DFT results

formula	symmetry	system	theory	V/N [A^3/atom]
MgZn8P6	C2/m	no spin	r2SCAN	17
FeCo3P4	Pmc21	-	r2SCAN	11
Na4Ti11O24	No. 11	-	r2SCAN+rVV10	13
Yb3Fe5O12	Ia-3d	-	r2SCAN+U	12